* MoSi2 (I4/mmm, No. 139), cleavage fracture on a (001) plane decorated with Fe_Mo substitutional defects, C11b structure with 2.44 Fe atoms per nm² (equivalently 1 per 4 2D primitive cells), neutral cell, separation between planes 1.33 Å apart, both cleavage faces terminated by Si: r²SCAN unrelaxed E_sep (opening δ = 0.25 Å) 0.379 J/m2, unrelaxed E_sep (opening δ = 0.45 Å) 0.978 J/m2, unrelaxed E_sep (opening δ = 0.56 Å) 1.341 J/m2, unrelaxed E_sep (opening δ = 0.65 Å) 1.638 J/m2, unrelaxed E_sep (opening δ = 0.9 Å) 2.417 J/m2, unrelaxed E_sep (opening δ = 1.4 Å) 3.568 J/m2
* TaN (P-6m2), cleavage through a sheet of V on Ta sites in the (10-10) plane, WC-type structure, 2.95 V per nm² or 1 per 4 primitive cells of the plane, neutral cell, cut between atomic planes 1.70 Å apart, with N outermost on one side and Ta on the other: r²SCAN (remark: r2SCAN probably overstates the clean faces' magnetism) unrelaxed E_sep (opening δ = 2.2 Å) 6.126 J/m2, unrelaxed cleavage energy at full separation 6.519 J/m2
* TiC (Fm-3m), cleavage on the (211) plane, a cut that shares one atomic plane's atoms between the two sides, with C outermost on one side and Ti on the other: r²SCAN (remark: r2SCAN probably overstates the clean faces' magnetism; this cut was chosen for its relaxed work, and a flat one may break fewer bonds) unrelaxed E_sep (opening δ = 1.05 Å) 5.392 J/m2, unrelaxed E_sep (opening δ = 1.4 Å) 7.114 J/m2, unrelaxed E_sep (opening δ = 1.9 Å) 8.715 J/m2, unrelaxed E_sep (opening δ = 2.6 Å) 9.662 J/m2, unrelaxed E_sep (opening δ = 3.6 Å) 10.032 J/m2, unrelaxed cleavage energy at full separation 10.277 J/m2
* TiN (Fm-3m, No. 225), cleavage fracture on a (100) plane decorated with Ir_Ti substitutional defects, areal density of Ir 2.79 per nm² (1 every 4 planar primitive cells), neutral cell, cut across a 2.12 Å interlayer gap, mixed Ti/N termination on each face: r²SCAN unrelaxed E_sep (opening δ = 0.25 Å) 0.452 J/m2, unrelaxed E_sep (opening δ = 0.34 Å) 0.713 J/m2, unrelaxed E_sep (opening δ = 0.45 Å) 1.031 J/m2, unrelaxed E_sep (opening δ = 0.65 Å) 1.523 J/m2, unrelaxed E_sep (opening δ = 0.9 Å) 1.982 J/m2, unrelaxed E_sep (opening δ = 1.4 Å) 2.484 J/m2
* Cu (Fm-3m), cleavage through a sheet of Sc on Cu sites in the (100) plane, 3.92 Sc per nm² or 1 per 4 primitive cells of the plane, neutral cell, cut between atomic planes 1.79 Å apart: r²SCAN unrelaxed E_sep (opening δ = 0.25 Å) 0.222 J/m2, unrelaxed E_sep (opening δ = 0.45 Å) 0.599 J/m2, unrelaxed E_sep (opening δ = 0.65 Å) 1.032 J/m2, unrelaxed E_sep (opening δ = 0.9 Å) 1.561 J/m2, unrelaxed E_sep (opening δ = 1.4 Å) 2.389 J/m2, unrelaxed E_sep (opening δ = 2.2 Å) 3.065 J/m2
* HfO2 (Pca21), cleavage on the (100) plane, polar orthorhombic structure, axes b < c < a, cut between atomic planes 0.17 Å apart, with O outermost on both sides: r²SCAN unrelaxed E_sep (opening δ = 0.15 Å) 0.190 J/m2, unrelaxed E_sep (opening δ = 0.3 Å) 0.638 J/m2, unrelaxed E_sep (opening δ = 0.45 Å) 1.201 J/m2, unrelaxed E_sep (opening δ = 0.49 Å) 1.358 J/m2, unrelaxed E_sep (opening δ = 0.6 Å) 1.786 J/m2, unrelaxed E_sep (opening δ = 0.8 Å) 2.509 J/m2
* Pt2Si (I4/mmm, No. 139), cleavage along the (001) plane, cleaved between atomic layers 1.49 Å apart, one surface Si-terminated and the other Pt-terminated: r²SCAN unrelaxed E_sep (opening δ = 1.4 Å) 2.900 J/m2, unrelaxed E_sep (opening δ = 1.9 Å) 3.413 J/m2, unrelaxed E_sep (opening δ = 2.6 Å) 3.734 J/m2, unrelaxed E_sep (opening δ = 3.6 Å) 3.884 J/m2, unrelaxed cleavage energy at full separation 3.934 J/m2
* Ru (P63/mmc, No. 194), cleavage fracture on a (0001) plane decorated with Ta_Ru substitutional defects, Γ_Ta = 3.95 nm⁻² (1 per 4 primitive 2D cells), cell charge q = 0, cleaved between atomic planes spaced by 2.13 Å: r²SCAN unrelaxed E_sep (opening δ = 0.25 Å) 0.459 J/m2, unrelaxed E_sep (opening δ = 0.45 Å) 1.171 J/m2, unrelaxed E_sep (opening δ = 0.55 Å) 1.558 J/m2, unrelaxed E_sep (opening δ = 0.65 Å) 1.944 J/m2, unrelaxed E_sep (opening δ = 0.9 Å) 2.858 J/m2, unrelaxed E_sep (opening δ = 1.4 Å) 4.260 J/m2
* MoSe2 (P63/mmc), cleavage on the (0001) plane, 2H polytype, cut between atomic planes 3.24 Å apart, with Se outermost on both sides: r2SCAN+rVV10 unrelaxed E_sep (opening δ = 1.05 Å) 0.146 J/m2, unrelaxed E_sep (opening δ = 1.4 Å) 0.194 J/m2, unrelaxed E_sep (opening δ = 1.9 Å) 0.245 J/m2, unrelaxed E_sep (opening δ = 2.6 Å) 0.291 J/m2, unrelaxed E_sep (opening δ = 3.6 Å) 0.326 J/m2, unrelaxed cleavage energy at full separation 0.373 J/m2